Q: What does hybrid DFT (HSE06) give for near-interface W_Zn plus H in an a-Al2O3/a-InGaZn4O7 stack (0.0 Å into the amorphous Al2O3 from interface 1) (remark: one site in one model; the passivant doesn't stay bonded at the defect; its depth differs with its charge; this method missed its lab check)?
A: The isotropic part of the 183W hyperfine tensor at the atom with the largest spin, charge state +3 is -153.4 MHz.

Q: What does hybrid DFT (HSE06) give for W on Ga's site with added F near the interface of amorphous HfO2 on amorphous InGaZnO4 (2.8 Å into the amorphous InGaZnO4 from interface 1) (remark: one site in one model; this method missed its lab check)?
A: The isotropic part of the 183W hyperfine tensor at the atom with the largest spin, charge state +1 is -118.3 MHz.